Computed values

- bilayer of α-In2Se3-type Al2Se3 (fourfold side down) in AbBcA BcCaB stacking, sites labeled bottom to top, uppercase for anions and lowercase for cations: optB86b-vdW (remark: not checked against measurements; rough, as the gap is nearly or fully closed; sensitive to the choice of valence shells) distance from the top atomic plane of the lower layer to the bottom atomic plane of the upper layer 3.232 Å